{"formula": "Mn3Al", "sg": "Fm-3m, #225", "xc": "r2SCAN", "interband ε2 (3 eV)": 13, "interband ε2 (5 eV)": 9.6}
{"formula": "AgInSe2", "sg": "P3m1", "xc": "r2SCAN+rVV10", "interband ε2 (0.5 eV)": 2.6, "interband ε2 (0.75 eV)": 2.3, "interband ε2 (1 eV)": 1.5, "interband ε2 (1.25 eV)": 1.3, "interband ε2 (1.5 eV)": 1.5, "interband ε2 (2 eV)": 2.1}
{"formula": "Tm6Ni2Ga", "sg": "Immm, #71", "xc": "r2SCAN", "interband ε2 (0.5 eV)": 64, "interband ε2 (0.75 eV)": 42, "interband ε2 (1 eV)": 41, "interband ε2 (1.25 eV)": 31, "interband ε2 (1.5 eV)": 29, "interband ε2 (2 eV)": 21}
{"formula": "La5Bi4As", "sg": "I4/mmm", "xc": "r2SCAN+rVV10", "interband ε2 (0.5 eV)": 6.1, "interband ε2 (0.75 eV)": 11, "interband ε2 (1 eV)": 12, "interband ε2 (1.25 eV)": 12, "interband ε2 (1.5 eV)": 11, "interband ε2 (2 eV)": 9.0}
{"formula": "CaScPdPt", "sg": "F-43m, #216", "xc": "r2SCAN", "interband ε2 (0.5 eV)": 50, "interband ε2 (0.75 eV)": 23, "interband ε2 (1 eV)": 29, "interband ε2 (1.25 eV)": 21, "interband ε2 (1.5 eV)": 14, "interband ε2 (2 eV)": 9.7}
{"formula": "TiNbSnB", "sg": "P-6m2, #187", "xc": "r2SCAN", "interband ε2 (0.5 eV)": 53, "interband ε2 (0.75 eV)": 37, "interband ε2 (1 eV)": 29, "interband ε2 (1.25 eV)": 23, "interband ε2 (1.5 eV)": 19, "interband ε2 (2 eV)": 20}
{"formula": "Nb2VRu9", "sg": "P4/mmm, #123", "xc": "r2SCAN", "interband ε2 (3 eV)": 25, "interband ε2 (5 eV)": 11}
{"formula": "BaCuP2", "sg": "Cmcm, #63", "xc": "r2SCAN", "interband ε2 (0.5 eV)": 27, "interband ε2 (0.75 eV)": 22, "interband ε2 (1 eV)": 14, "interband ε2 (1.25 eV)": 7.9, "interband ε2 (1.5 eV)": 5.9, "interband ε2 (2 eV)": 6.1}
{"formula": "Hf3Zr2Sn2", "sg": "C2/m", "xc": "r2SCAN", "interband ε2 (3 eV)": 16, "interband ε2 (5 eV)": 11}
{"formula": "La3Rh2Si3", "sg": "Cmcm", "xc": "r2SCAN", "interband ε2 (3 eV)": 14, "interband ε2 (5 eV)": 7.5}
{"formula": "AgMnO3", "sg": "Cmmm, #65", "xc": "r2SCAN+U", "interband ε2 (3 eV)": 8.8, "interband ε2 (5 eV)": 5.4}
{"formula": "HI2", "sg": "C2/m, #12", "xc": "r2SCAN+rVV10", "interband ε2 (0.5 eV)": 54, "interband ε2 (0.75 eV)": 7.8, "interband ε2 (1 eV)": 2.4, "interband ε2 (1.25 eV)": 1.2, "interband ε2 (1.5 eV)": 1.0, "interband ε2 (2 eV)": 0.82}
{"formula": "CaNi2In", "sg": "Pmma, #51", "xc": "r2SCAN", "interband ε2 (0.5 eV)": 71, "interband ε2 (0.75 eV)": 52, "interband ε2 (1 eV)": 31, "interband ε2 (1.25 eV)": 22, "interband ε2 (1.5 eV)": 20, "interband ε2 (2 eV)": 17}
{"formula": "YBe13", "sg": "Fm-3c", "xc": "r2SCAN", "interband ε2 (0.5 eV)": 51, "interband ε2 (0.75 eV)": 19, "interband ε2 (1 eV)": 14, "interband ε2 (1.25 eV)": 14, "interband ε2 (1.5 eV)": 14, "interband ε2 (2 eV)": 17}
{"formula": "BaAu4Zn6", "sg": "P-6m2, #187", "xc": "r2SCAN", "interband ε2 (3 eV)": 5.6, "interband ε2 (5 eV)": 5.3}
{"formula": "Y3Ag3SnSe8", "sg": "R-3m", "xc": "r2SCAN+rVV10", "interband ε2 (3 eV)": 5.9, "interband ε2 (5 eV)": 13}